With r2SCAN, we obtain for K2LiTiP2 [#72] a cell volume per atom of 23.9 Å³ per atom.
Calculations on LiNiPtO4 [#74] with r2SCAN+U yield a cell volume per atom of 10.6 Å³ per atom.